First-principles data

| Compound | Space group | System | Method | Remark | Theoretical optical gap [eV] | lab value |
|---|---|---|---|---|---|---|
| triclinic TlSbS₂ | - | using the r2SCAN-rVV10 relaxed structure | G0W0 and the Wannier-Mott model, for the lowest exciton, which may be dark or indirect | with the binding by the Wannier–Mott model | 2.10 | band gap 1.54 eV (300 K, indirect, electroabsorption) |
| chalcopyrite AgGaSe₂ | - | with r2SCAN cell and atomic positions | r²SCAN with independent particles and G0W0's gap, where absorption reaches 1 per μm | - | 1.76 | band gap 1.8 eV (chalcopyrite, 298 K, direct) |
| pyrochlore Y₂Ti₂O₇ | - | with r2SCAN cell and atomic positions | G0W0 and the Bethe-Salpeter equation, for the lowest exciton, which may be dark or indirect | - | 4.18 | - |
| skutterudite CoAs3 | Im-3 | on the r2SCAN structure | G0W0 and the Wannier-Mott model, for the lowest exciton, which may be dark or indirect | with the binding by the Wannier–Mott model | 0.34 | band gap 0.25 eV (skutterudite, approximate) |
| CaV2O6 | C2/m | on the r2SCAN structure | G0W0 and the Bethe-Salpeter equation, for the lowest exciton, which may be dark or indirect | estimated for the indirect exciton, with the direct one at 2.99 eV | 2.90 | - |
| Cs₂AgSbCl₆ double perovskite | - | using the r2SCAN-rVV10 relaxed structure | G0W0 and the Bethe-Salpeter equation, for the lowest exciton, which may be dark or indirect | estimated for the indirect exciton, with the direct one at 3.51 eV | 2.47 | - |
| BaSrTi2O6 | Fm-3m | on the r2SCAN structure | G0W0 and the Bethe-Salpeter equation, for the lowest exciton, which may be dark or indirect | - | 2.97 | Ba0.5Sr0.5TiO3 (alloy, Pm-3m): optical gap 3.05 eV (film, spin-coated at 5500 rpm on Si, annealed at 850 C, Tauc plot from reflectance) |
| monoclinic BaSnS₂ | P2₁/c | using the r2SCAN-rVV10 relaxed structure | G0W0 and the Wannier-Mott model, for the lowest exciton, which may be dark or indirect | estimated for the indirect exciton, with the direct one at 2.80 eV, and with the binding by the Wannier–Mott model | 2.65 | band gap 2.4 eV (monoclinic) |